cubic Mg4TeSe3 (No. 215); hybrid DFT (HSE06); theoretical band-gap energy 3.02 eV
orthorhombic Ag5Pd (No. 65), (100) biaxial strain, ε∥ = +2.4%, ε⊥ = 0; optB88-vdW; theoretical band-gap energy 0.00 eV